DFT results

PBEsol predicts that stannite-type silver zinc tin sulfide (at 1.5 GPa) has a theoretical E_g^dir of 0.167 eV.